Simulation summary

| Formula | System | Method | Remark | Result |
|---|---|---|---|---|
| gaseous CoF3 | name: cobalt trifluoride | ωB97X-D3(BJ) | - | Co-F distance (center to ligand) 1.722 Å; F-Co-F angle 120 degrees |
| gaseous CoF(CO)⁻ | doublet, anion of: carbonylfluorocobalt | ωB97X-D3(BJ) | - | Co-F distance 1.835 Å; Co-C distance 1.676 Å; C-Co-F angle 180 degrees |
| gaseous CoF3⁺ | sextet, cation of: cobalt trifluoride | ωB97X-D3(BJ) | a ground state's spin is unsure | Co-F distance (center to ligand) 1.681 Å; F-Co-F angle 120 degrees |
| gaseous CoF2Cl⁺ | sextet, cation of: chlorodifluorocobalt | ωB97X-D3(BJ) | a ground state's spin is unsure | Co-F distance (center to ligand) 1.677 Å; Co-Cl distance 2.406 Å; smallest Cl-Co-F angle 101 degrees; largest Cl-Co-F angle 102 degrees; F-Co-F angle 157 degrees |